Calculated properties

[r2SCAN+rVV10] K2AuC6 (P-3m1): negative of the ratio of the real to the imaginary part of the permittivity at 633 nm = 0.00